Within r2SCAN, BaOs2Al9 [P6/mmm] is found to have a volume per atom of 20 Å³ per atom.
Within r2SCAN, La2Pt8B8H [P-1] (spin-unpolarized) is found to have a volume per atom of 13 Å³ per atom.
Within PBE, Zr2Sn2C [R-3m] is found to have a volume per atom of 20 Å³ per atom.
Within r2SCAN, ErHS [P4/nmm] is found to have a volume per atom of 15 Å³ per atom.
Within r2SCAN, K3Bi4Te8 [R-3m] is found to have a volume per atom of 39 Å³ per atom.
Within r2SCAN+rVV10, Rb4CuCl5 [C2/m] is found to have a volume per atom of 34 Å³ per atom.
Ba2BiScO6 [Fm-3m] was studied in r2SCAN+rVV10, where its volume per atom equals 15 Å³ per atom.
CaLa2Ir2 [Cmmm] was studied in r2SCAN+rVV10, where its volume per atom equals 27 Å³ per atom.